gaseous Mo(C2H4), name: (ethylene)molybdenum / ωB97M-V without VV10//ωB97X-D3(BJ) (remark: not checked against measurements) / static electronic polarizability (α<sub>xx</sub> + α<sub>yy</sub> + α<sub>zz</sub>)/3 12.8 Å3